Calculated properties

1. SrCdBi2 (space group I4/mmm, #139): r2SCAN+rVV10 bare conduction-electron plasma energy Ep 4.30 eV, minimum unscreened plasma energy over polarizations 0.85 eV, lowest plasmon frequency 11.96 eV, solar energy absorption of an opaque layer 49 %, luminous transmittance T_lum for a 10 nm thin film 25 %, hyperbolic window width 1.02 eV
2. Zr2TiPdN (space group P4/mmm, #123): r2SCAN spectral position of the reflectivity minimum 530 nm, dip reflectance 47 %
3. Ag2RuF6 (space group C2/m, #12): r2SCAN shifted to the HSE06 gap theoretical absorption edge offset above Eg 0.10 eV, threshold energy for direct absorption of 10 per micrometer 3.42 eV, α_direct at λ = 589 nm 0.00 per μm, limiting efficiency of a 0.5-micrometre-thick solar cell based on the direct absorption spectrum 6.4 %
4. ZrHSeCl (space group R3m): r2SCAN+rVV10 shifted to the HSE06 gap threshold energy for direct absorption of 1 per micrometer 2.84 eV, theoretical absorption edge offset above Eg 0.20 eV, threshold energy for direct absorption of 10 per micrometer 2.86 eV, α_direct at λ = 589 nm 0.00 per μm, limiting efficiency of a 0.5-micrometre-thick solar cell based on the direct absorption spectrum 6.0 %
5. Sc4Pd2PtAg (space group R-3m, #166): r2SCAN L* (CIELAB colour) 71, a* (CIELAB colour) 13, CIELAB yellow-blue coordinate b* 24, chroma C* 27
6. Ca4Ni13C4 (space group Cmmm, #65): r2SCAN average Bader charge of Ca 1.34 e, average Bader charge of Ni -0.11 e, average Bader charge of C -0.97 e
7. KUH2Cl8 (space group P-1, #2): r2SCAN+rVV10 effective electron mass at 3° to the c direction 5.5 m₀
8. ZnBeS2 (space group Cm, #8): r2SCAN hole effective mass along [010] 0.29 m₀, hole effective mass mh* at 24° from the (001) normal 0.83 m₀, hole mass 2° off [10−1] 5.0 m₀
9. NaCl-type ErP: r2SCAN (remark: metallic, and in good metals electrons carry most of the heat) electronic thermal conductivity from the Wiedemann–Franz law at 300 K 26 W/m·K, bulk-to-shear modulus ratio 1.37, vl 5.00 km/s, shear wave velocity 3.04 km/s, mean sound velocity vm 3.36 km/s, θ_Debye 357 K, κ_min 0.79 W/m·K
10. Na2ZnAsH (space group P2_1/m, #11): r2SCAN shifted to the HSE06 gap long-wavelength index of refraction 2.56, ion-clamped dielectric constant 6.53, n at 589 nm 2.92, long-wavelength refractive-index anisotropy 0.328, optical anisotropy Δn (589 nm) 0.636, threshold energy for direct absorption of 1 per micrometer 2.24 eV
11. Ca2PtAlO6 (space group P2_1/c, #14): r2SCAN stiffness coefficient c46 -7.5 GPa
12. RbK2PuI6 (space group R3, #146): r2SCAN+rVV10 shifted to the HSE06 gap long-wavelength index of refraction 1.72, ion-clamped dielectric constant 2.97, n at 589 nm 1.76, long-wavelength refractive-index anisotropy 0.005, optical anisotropy Δn (589 nm) 0.006, V-number 29
13. LaSbS3 (space group P2_1/c, #14): r2SCAN+rVV10 E_f -1.39 eV per atom
14. ThCd2Sn (space group P4/mmm, #123): r2SCAN L* (CIELAB colour) 82, a* (CIELAB colour) 2, CIELAB yellow-blue coordinate b* 4, chroma C* 5
15. TlAcI (space group P-3m1, #164): HSE06 theoretical band-gap energy 0.60 eV
16. MgGa2V3O8 (space group C2/m, #12): r2SCAN+U volume scaling exponent of the magnetic moment 0.24, hydrostatic bulk modulus 200 GPa